With DFT-r2SCAN, we obtain for Ti4Co2N [Fd-3m] a net magnetic moment μ of 0.00 μ_B/atom.

With DFT-PBE, we obtain for NdNi2As2 [P4/nmm] a density of 8.11 g cm⁻³, a decomposition energy (negative if stable) of -43 meV atom⁻¹ and a D(E$_F$) of 0.38 per eV per atom.

Calculations on SrCdGe [No. 62] with DFT-r2SCAN yield a modulus of rigidity of 30.5 GPa and a Young's modulus of 76 GPa.

Calculations on KBaBiCl$_6$ [No. 163] with DFT-r2SCAN yield a high-frequency dielectric constant ε$_∞$ (r2SCAN) of 2.94.

Calculations on PrCoSi$_3$ [No. 107] with DFT-PBE yield an E$_{form}$ of -0.64 eV per atom.

Calculations on AuInS$_2$ [No. 166] with r2SCAN+rVV10 yield a −ΔE$_{rxn}$ for O$_2$ uptake of 4.04 eV per molecule and a relative mass taken up as O$_2$ in the first step of 2.1 %.

With PBEsol+DMFT at 600 K, we obtain for Mg$_2$AlCr$_3$O$_8$ [No. 166] (double counting: following, kelvin: 600) a proportion of states on the magnetic ions at the poorer edge of the DMFT band gap, defined as 0 if the gap is absent or set by a broad band of 82 % and a mean persistent Cr moment (DMFT) of 2.9 μB.

Calculations on SrAlSbTe4 [C2/m] with DFT-r2SCAN yield a density of 4.71 g cm⁻³, a decomposition energy (negative if stable) of 57 meV atom⁻¹ and a cohesive energy (E$_{coh}$) of 3.22 eV per atom.

Calculations on AgOCN [P21/m] with DFT-r2SCAN yield a density of 4.19 g cm⁻³, a decomposition energy (negative if stable) of 231 meV atom⁻¹ and a cohesive energy (E$_{coh}$) of 4.81 eV per atom. In the lab, it shows a density of 4 g/cm³ (293 K).

With the learned potential PET-MAD (on structures that it relaxed and DFT didn't), we obtain for V$_5$W$_5$Ge$_2$C$_8$ [No. 160] (ion: Cu, by: interstitial) a Cu interstitial migration energy E$_m$ (machine learning interatomic potential) of 0.95 eV.

With DFT-r2SCAN, we obtain for Rb$_6$NaSbTe [No. 44] a volume of 60.0 A^3/atom.

With r2SCAN+U, we obtain for RbTiCl$_4$ [No. 63] a volume of 28.9 A^3/atom.

With DFT-PBE, we obtain for MnF3 [Fd-3m] a net magnetic moment μ of 1.00 μ_B/atom.

Calculations on Sr$_2$CrSbO$_6$ [No. 225] with DFT-PBE yield a calculated smallest valence-to-conduction band separation at the same k-point of 0.22 eV.

Calculations on Mg$_2$ZrBr$_6$ [No. 11] with r2SCAN+rVV10 yield a volume of 26.4 A^3/atom.

Calculations on Ta$_3$W$_2$Si$_3$ [No. 193] with DFT-PBE yield a volume of 15.5 A^3/atom.